a shorted capacitor of wurtzite Zn0.67Mg0.33O (0001) between Ru(0001) electrodes, 8 cation planes thick, ordered alloy with zigzag chains of the rarer cation, hcp Ru strained to fit the film, abrupt single-domain model
functional: HSE06 band edges on the r²SCAN+rVV10 line-up
remark: this method missed its lab check; a band edge is near the Fermi level in r2SCAN+rVV10, so carriers may spill into the film
Φn (P pointing away from the interface): 0.12 eV
n-type Schottky barrier with polarisation pointing towards the interface: 1.18 eV
p-type Schottky barrier with polarisation pointing away from the interface: 3.32 eV
depth of the valence-band maximum below the electrode Fermi level (P toward the interface): 2.26 eV

MoI4* + H* → MoI3* + HI* step on Si-terminated Mo3Si(110) bearing a H precoverage of 14.8 atoms per nm², simulation cell of 1.35 nm² in the surface plane
functional: RPBE//rev-vdW-DF2
remark: the barrier may be far too high, as the path may not begin at the reactant's lowest pose; the layer rearranges into a higher form than its reference, and a lower one may exist; only an estimate, as no saddle converged
transition-state destabilisation relative to the clean surface, both energies referenced to the gas (positive = less stable): 1.75 eV